First-principles data

compound  symmetry  system  method  remark  ionization potential [eV]
GeBiSbTe4  No. 160  sheet, layer count 1  DFT-HSE06  doubtful  4.7
ordered Sn0.75Ge0.25O  -  sheet  BLYP  doubtful  5.1
Sr2PbO4-type Cd2SnO4(010) slab  -  t_film = 5.0 Å  DFT-PBEsol  -  5.7
GeSb2SeTe3  -  neutral Te-site vacancy (next to 3 Ge and 3 Sb) in a sheet, 28-atom supercell  DFT-PBE  doubtful  5.0